Computed values

Formula & Space group & Case & Method & Result \\
\hline
monoclinic AgZn$_{3}$(CO$_{3}$)$_{4}$ & C2 & absolute temperature 600 K & DFT (r2SCAN) & lattice thermal conductivity 1.4 W/(m K); isotopically pure lattice thermal conductivity 1.4 W/(m K); lattice thermal conductivity in 100 nm grains 1.3 W/(m K); lattice thermal diffusivity 0.41 mm²/s; isochoric heat capacity 3.40 MJ/(m³ K); heat capacity weighted anharmonic linewidth percent of frequency 7.4 \\
tetragonal AgGaSiS$_{4}$ & I-4 & absolute temperature 600 K & DFT (r2SCAN) & frequency below which heat is carried (50%) 29 cm-1; frequency below which heat is carried (90%) 102 cm-1 \\
NaTiSi2O6 & P-1 & - & r²SCAN+U & rms displacement along one axis at 0 K (Na) 0.066 Å; rms displacement along one axis at 0 K (Ti) 0.039 Å; rms displacement along one axis at 0 K (Si) 0.040 Å; rms displacement along one axis at 0 K (O) 0.056 Å \\
monoclinic calcium tungsten oxide (Ca$_{2}$WO$_{5}$) & C2 & - & DFT (r2SCAN) & vibrational free energy (50 K) 66 meV/atom; vibrational free energy (100 K) 65 meV/atom; vibrational free energy (200 K) 55 meV/atom; vibrational free energy (298 K) 38 meV/atom; vibrational free energy (600 K) -51 meV/atom; vibrational free energy (1000 K) -224 meV/atom \\
LaCu3S3 & R-3 & at 300 K & DFT (r2SCAN) & median free path (heat carriers) 20 nm; median speed (heat carriers) 2.4 km/s; median lifetime (heat carriers) 7.1 ps \\
Ba2PO3N & Pnma & electrons & HSE06 + SOC & Seebeck coefficient at 600 K (doping 1e+18 per cm³) -689 μV/K; Seebeck coefficient at 600 K (doping 1e+19 per cm³) -491 μV/K; Seebeck coefficient at 600 K (doping 1e+20 per cm³) -295 μV/K; Seebeck coefficient at 600 K (doping 1e+21 per cm³) -115 μV/K \\
monoclinic Rb$_{2}$Ge$_{2}$S$_{5}$ & C2/c & - & r²SCAN+rVV10 & mean phonon frequency (Rb) 68 cm-1; mean phonon frequency (Ge) 210 cm-1; mean phonon frequency (S) 231 cm-1 \\
hexagonal intermetallic ScPtIn & P-62m & - & DFT (r2SCAN) & plasma energy 3.8 eV; root mean square Fermi speed 0.35 ×10⁶ m/s; states of both spins at Fermi level 0.84 per eV per atom; electron phonon coupling lambda 0.69; transport electron phonon coupling 0.74; phonon energy below which half of the transport coupling lies 11 meV \\
AuRhSe2 & R-3m & - & hybrid DFT (HSE06) & electronic permittivity 11.2; refractive index 3.34; birefringence 0.075; reflectance below the gap 0.291; electronic polarisability 16.2 Å³ per formula unit \\
triclinic ZnAl$_{2}$Te$_{2}$Se$_{2}$ & P1 & absolute temperature 600 K & r²SCAN+rVV10 & cubic forces at classical thermal displacements percent of harmonic 26; four phonon percent of heat carrying phonons scattering 14; tunnelling percent of conductivity 2 \\
alpha-Mg3Bi2 & P-3m1 & Mg 2p core level, reference: magnesium, in space group 194 & DFT (r2SCAN) & binding energy from the valence band top 50.57 eV; binding energy shift 1.07 eV; initial state part of the shift 0.76 eV; screening part of the shift 0.30 eV \\
orthorhombic calcium indium aluminum sulfide (CaInAlS$_{4}$) & Cmcm & absolute temperature 300 K & DFT (r2SCAN) & median speed (heat carriers along the worst direction) 2.1 km/s; median lifetime (heat carriers along the worst direction) 14 ps \\